Simulation summary

When LiNbPt2 (P4/mmm, #123) (-1% biaxial strain parallel to (001)) is calculated with SevenNet-0 (machine-learned potential), the strain energy is 1.862 meV atom⁻¹ and the average in-plane normal stress (+ tensile, − compressive) is -1.954 GPa.
We ran SCAN0 on NaInSe2 (I-42d, #122) (same cell size and shape as NaInS2) and found that its theoretical smallest direct gap is 3.593 eV.
When IrWO4 (I41md, #109) (uniaxial [100] strain of -1.6%) is calculated with DFT (r2SCAN), the lattice parameter c is 6.379 Å, the mass density is 10.99 g/cm³, the mean nearest-neighbor separation is 1.955 Å, the d_min(Ir–first shell) is 1.998 Å, the longest Ir–neighbour distance in the first coordination sphere is 2.071 Å and the mean transverse normal strain is 0.320 %.
We ran PET-OMat-S (machine-learned potential) on V3MoGe8 (Immm, #71) and found that its average volume per atom is 15.0 Å³ per atom.